Simulation summary

monoclinic La₂Cd₃Ga₂ (C2/m) / r2SCAN meta-GGA / average distance between Cd and its 2 nearest neighbours: 2.829 Å